First-principles data

formula, case, theory, remark, "H_rel (298 K, separated reactants as zero) [kJ/mol]"
encounter complex for gas-phase formation of Ta(N(CH3)2)Cl4 and SiH3Cl from TaCl5 and SiH3N(CH3)2 by ligand exchange, spin-zero state, PBE0-D3(BJ)//ωB97X-D3(BJ), not checked against measurements, -78.6
product-side complex on the gas-phase ligand-exchange pathway from InCl3 + Si2H6 to InHCl2 + SiH3SiH2Cl, spin-zero state, PW6B95-D3(BJ)//ωB97X-D3(BJ), not checked against measurements, -37.9
product-side complex on the gas-phase ligand-exchange pathway from IrF6 + SiH2Cl2 to IrClF5 + SiH2ClF, quartet PES, ωB97M-V//ωB97X-D3(BJ), not checked against measurements; strong spin-orbit coupling is left out, -85.6
reactant complex of the gas-phase oxygen transfer Ir(MeCp) + N2O → IrO(MeCp) + N2, multiplicity = 3, r²SCAN-D4//ωB97X-D3(BJ), not checked against measurements; strong spin-orbit coupling is left out, -161.0
the reactant complex of the gas-phase oxidative addition Rh(acac) + N2H4 → Rh(acac)(NH2)2, triplet; acac: acetylacetonate, PW6B95-D3(BJ)//ωB97X-D3(BJ), not checked against measurements; a ground state's spin is unsure, -116.6
intermediate complex in the ligand exchange TiBr4 + BH3 → TiHBr3 + BH2Br in the gas phase, "spin multiplicity 1, containing both the breaking and the forming bonds", PW6B95-D3(BJ)//ωB97X-D3(BJ), not checked against measurements, -73.6
encounter complex in the gas-phase silyl-transfer reaction between RuCl2(CO)3 and Si2H6 yielding Ru(SiH3)Cl(CO)3 and SiH3Cl, spin-zero state, PW6B95-D3(BJ)//ωB97X-D3(BJ), not checked against measurements, -74.5
post-reaction complex of the gas-phase protolysis InCl3 + HI → InCl2I + HCl, spin-zero state, PW6B95-D3(BJ)//ωB97X-D3(BJ), not checked against measurements, -58.4